With RPBE//r²SCAN+rVV10, we obtain for the reaction Mo(NMe2)4 → C8H23MoN4* + H* (by C-H scission; Mo(NMe2)4 = tetrakis(dimethylamido)molybdenum) on bare Pt(111) (1.07 nm² cell) (remark: r2SCAN+rVV10 missed its lab check on barriers) an ETS − EIS, with the adsorbed state as initial state (IS) of 0.85 eV.

With HSE06-D3(BJ)//r²SCAN+rVV10 with a ωB97M-V cluster correction, we obtain for the etch step (*Ge)2SiF2 → the surface without it + SiF2(g) (SiF2 leaving; once the site has reacted with 1 F2; Ge in place of two of the site's Si neighbours) on F-terminated Si(100)-(2×1), one F per dimer atom (1.18 nm² cell) (remark: r2SCAN+rVV10 missed its lab check on barriers; a higher saddle may lie on the way; the saddle covers only part of the step) an activation energy of 2.72 eV, a reverse reaction barrier with the products still adsorbed of 0.44 eV and an overall energy barrier, desorption included (largest energy rise from any state to any later state) of 2.83 eV.

Calculations on the reaction Ru(tmm)(CO)3 → Ru(tmm)(CO)2* + CO (Ru(tmm)(CO)3 = tricarbonyl(trimethylenemethane)ruthenium) on β-phase Si3N4(0001) covered by 6.0 OH and 6.0 NH per nm² (1.50 nm² cell) with r²SCAN+rVV10 (remark: this method missed its lab check on barriers; the slab has a lower form) yield an ETS − EIS, with the adsorbed state as initial state (IS) of 1.80 eV and an apparent barrier (transition state vs. separated reactants) of 1.13 eV.

With r²SCAN+rVV10, we obtain for the reaction Si-O + H2 → Si-H + H-O of one molecule with one Si-O bond in organosilica glass (SiCOH) with Si:CH3 = 3:2 (model composition Si27C18O45H54) (at the bond with the lowest transition state found) (remark: barely checked against measurements; the glass is a bond-switching model; probably about 0.2 eV too low, to judge by coupled cluster on molecules) an E_act with respect to the molecule's most favorable state next to the bond of 2.36 eV.

Calculations on the reaction Zr(NMe2)4 → C8H23N4Zr* + H* (by C-H scission, with the H going to the surface's N; Zr(NMe2)4 = tetrakis(dimethylamido)zirconium) on bare (100) face of TiN (1.16 nm² cell) with r²SCAN+rVV10 (remark: this method missed its lab check on barriers) yield an ETS − EIS, with the adsorbed state as initial state (IS) of 1.33 eV and an apparent barrier (transition state vs. separated reactants) of -1.86 eV.

Calculations on the etch step *ReF5 + *F → ReF6(g) (the Re is an adatom, and takes F from the terrace) on Re(0001) with a terrace F coverage of 8.6 nm⁻² (1.05 nm² cell) with rev-vdW-DF2//r²SCAN+rVV10 (remark: not checked against measurements) yield an activation energy of 1.27 eV and a reverse reaction barrier with the products still adsorbed of 0.02 eV.

With rev-vdW-DF2//r²SCAN+rVV10, we obtain for the reaction Ru(dmpd)2 → C14H21Ru* + H* (by C-H scission; Ru(dmpd)2 = bis(2,4-dimethylpentadienyl)ruthenium) on bare C54 TiSi2(001) surface (1.57 nm² cell) (remark: r2SCAN+rVV10 missed its lab check on barriers; a higher saddle may lie on the way; crowded by its periodic images; includes a rearrangement of the surface; other bonds change too; the adsorbed molecule has a nearly broken bond; the slab has a lower form) an ETS − EIS, with the adsorbed state as initial state (IS) of 1.16 eV.

With RPBE//r²SCAN+rVV10, we obtain for the etch step (*O)GeF3 + H2O(g) → *OH + GeF3(OH)(g) (H2O breaking the last Ge-O back bond; once the site has reacted with 2 HF; Ge in place of the reacting Si atom; the site also has a dative bond to *OH) on α-cristobalite SiO2(101) slab terminated by 4.9 single Si–OH groups per nm² of surface (1.63 nm² cell) (remark: r2SCAN+rVV10 missed its lab check on barriers) an E(TS) − E(adsorbed reactants) of 0.95 eV, an E(TS) − E(separated reactants) of 0.77 eV, an E(TS) − E(adsorbed products) of 1.47 eV and an overall activation energy (maximum energy rise from any state to any later state, desorption included) of 0.95 eV.